Calculated properties

CsGeSbTe3 in P21/m, No. 11; r²SCAN+rVV10; field gradient Vzz (Cs): 5.87 ×10²¹ V/m²; field gradient's asymmetry (Cs): 1; quadrupole coupling size (Cs): 0.487 MHz; highest NQR line (Cs): 0.093 MHz; field gradient Vzz (Ge): -6.86 ×10²¹ V/m²; field gradient's asymmetry (Ge): 0.22
La12AgAl3 in P4/mmm; r2SCAN meta-GGA; mean Bader basin volume (La): 29.4 Å³; mean Bader basin volume (Ag): 35.3 Å³; mean Bader basin volume (Al): 36.1 Å³
La2Al in P-62m; r2SCAN meta-GGA; electrons per atom (filled shells, La 5d): 2.2; band centre from the Fermi level (filled shells, La 5d): -1.23 eV; electrons per atom (filled shells, La 4f): 0.1; band centre from the Fermi level (filled shells, La 4f): -0.76 eV; electrons per atom (filled shells, Al 3p): 2.1; band centre from the Fermi level (filled shells, Al 3p): -1.13 eV
CaAgGa in P-6m2; r2SCAN meta-GGA; plasma frequency: 5.57 eV; rms Fermi velocity: 7.56 ×10⁵ m/s; resistivity times mean free path: 12.8 ×10⁻¹⁶ Ω m²; lowest plasma frequency: 5.38 eV; highest plasma frequency: 5.94 eV; resistivity times mean free path along best axis: 12.4 ×10⁻¹⁶ Ω m²
LaPtGa2Ge in I4mm; r2SCAN meta-GGA; unscreened plasma energy of free electrons: 4.12 eV; lowest plasmon: 14.45 eV; sunlight absorbed by an opaque piece: 43 %; daylight through a 10 nm film: 21 %; width of hyperbolic range: 0.00 eV; mean interband ε2 from 800 to 2500 nm: 34
Co2Sc3B2N3 in I4/mmm; r2SCAN meta-GGA; magnetisation: 0.034 T; spin polarisation at Fermi level: -22 %
RbCuScBr6 in P1, No. 1; r²SCAN+rVV10 shifted to the HSE06 gap; refractive index at 589 nm (at 12° from c): 2.15; refractive index at 589 nm (at 39° from b): 2.47; refractive index at 589 nm (at 16° from a): 2.98
Sr3Sn2MoO9 in C2/m, No. 12; r²SCAN+U; mean Bader charge (Sr): 1.64 e; mean Bader charge (Sn): 2.61 e; mean Bader charge (Mo): 2.37 e; mean Bader charge (O): -1.39 e
Ba3TiAs3 in Cmce, No. 64; r²SCAN+rVV10; electrons per atom (filled shells, Ba 5p): 6.0; band centre from the Fermi level (filled shells, Ba 5p): -14.44 eV; electrons per atom (filled shells, Ti 3d): 2.9; band centre from the Fermi level (filled shells, Ti 3d): -2.51 eV; electrons per atom (filled shells, As 4s): 1.7; band centre from the Fermi level (filled shells, As 4s): -10.68 eV
Mg4HfPt15 in P4/mmm, No. 123; r2SCAN meta-GGA; colour CIELAB (L*): 84; colour CIELAB (a*): -4; colour CIELAB (b*): 1; colour CIELAB (C*): 4
C7H8N2O4 in P-1, No. 2; r²SCAN+rVV10; energy above hull: 203 meV/atom; cohesive energy: 4.91 eV/atom; density: 1.56 g/cm³
Nb5Bi in Cmmm, No. 65; r2SCAN meta-GGA; shear modulus: 36.5 GPa; Young's modulus: 102 GPa; Poisson ratio: 0.40; density: 9.80 g/cm³; hydrostatic bulk modulus: 165 GPa; universal anisotropy index: 6.7